Q: What does HSE06-D3(BJ)//r²SCAN+rVV10 give for RuO4 adsorbed on a full inhibitor layer of (dimethylamino)trimethylsilane (bound by SiMe3(NMe2) + H* → SiC3H9* + C2H7N; 2.8 per nm²), less one molecule per cell, on amorphous SiO2 surface bearing 4.1 OH groups per nm² (1.45 nm² cell) (remark: not checked against measurements; one patch of a glass that a learned potential made; the slab has a lower form)?
A: The E_ads of the molecule (negative = bound) is -0.52 eV.

Task: estimate the HSE06 on r²SCAN geometries result for an O atom (bonded to 2 In and 1 Ga; 3.27 Å from the defect) at interstitial H (charge -1; as a hydroxyl; nearest metals Zn at 2.4 Å, Zn at 2.6 Å, Ga at 2.7 Å, In at 2.8 Å and In at 2.8 Å) in amorphous indium gallium zinc oxide with an atomic ratio of In:Ga:Zn = 4:2:3 (remark: such values missed their lab check; a learned potential made the glass; metals trap two of the electrons, and in HSE06 such forms are almost never as stable as charge +1).
Answer: ¹⁷O QCC (C_Q) 5.29 MHz

Q: What does HISS give for interstitial H near the interface of nitrided SiO2 on the polar faces of 4H-SiC (1.1 Å into the amorphous SiO2 from interface 1, the Si face, (0001), of 4H-SiC against nitrided SiO2, bonded to 1 C at charge +2, bonded to 1 Si at charge -1, Fermi level at the VBM of 4H-SiC, against H2 molecules) (remark: one site in one model; not checked against measurements)?
A: The defect formation energy in charge state +1 is -2.72 eV, the defect formation energy in charge state 0 is -0.62 eV and the defect formation energy in charge state -1 is 2.03 eV.

Task: estimate the r²SCAN+rVV10//rev-vdW-DF2 result for SiBr2Cl2 adsorbed on Si-terminated tetragonal MoSi2(112) (remark: the same calculation in rev-vdW-DF2 missed its lab check).
Answer: surface binding energy of the adsorbate, Eb (negative if bound) -0.51 eV and reaction energy of formation from gaseous HCl, SiH4, HBr and H2 -3.73 eV

Q: What does transition-state theory on r²SCAN+rVV10 give for the etch step PF3(g) → F (on 1 Ti) + PF2 (on 1 O and 1 Ti) (PF3 breaking its P-F bond) on uncovered (110) surface of TiO2 in the rutile structure (1.15 nm² cell) (remark: not checked against measurements; sensitive to the slab's thickness)?
A: The log10 of the gas-surface reaction rate per open site in s⁻¹ at 1 Torr and 25 °C, gas phase as the initial state is -3.9, the log10 of the gas-surface reaction rate per open site in s⁻¹ at 1 Torr and 250 °C, gas phase as the initial state is -1.7, the log10 of the gas-surface reaction rate per open site in s⁻¹ at 1 Torr and 600 °C, gas phase as the initial state is -0.4, the base-10 logarithm of the forward rate constant in s⁻¹ at 25 °C, with the adsorbed state as the initial state is -3.0, the base-10 logarithm of the forward rate constant in s⁻¹ at 250 °C, with the adsorbed state as the initial state is 3.6 and the base-10 logarithm of the forward rate constant in s⁻¹ at 600 °C, with the adsorbed state as the initial state is 7.1.

Task: estimate the PBE0-D3(BJ)//ωB97X-D3(BJ) result for gaseous SiFBrI2 (name: bromofluorodiiodosilane).
Answer: first vertical ionization energy 9.52 eV and adiabatic IE 9.39 eV

Q: What does transition-state theory on optB88-vdW//r²SCAN+rVV10 give for (cyclopentadienyl)tris(dimethylamido)hafnium adsorbed on (3 NH2 + 1 NH3) per 4 top Al atoms on AlN(0001) (1.00 nm² cell) (remark: not checked against measurements; the polar slab has an unscreened field)?
A: The molecular desorption activation energy from the local Arrhenius slope at 250 °C is 0.89 eV, the log10 of the molecular desorption rate constant in s⁻¹ at 150 °C is 8.6, the log10 of the molecular desorption rate constant in s⁻¹ at 250 °C is 10.6, the log10 of the molecular desorption rate constant in s⁻¹ at 350 °C is 12.0 and the log10 of the molecular desorption rate constant in s⁻¹ at 450 °C is 12.9.

Task: estimate the r²SCAN+rVV10 result for one Ca atom on free-standing monolayer 1H-MoS2 with two neighbouring S vacancies in the upper face (at the transition state for passing through).
Answer: structural deformation energy of the sheet 5.95 eV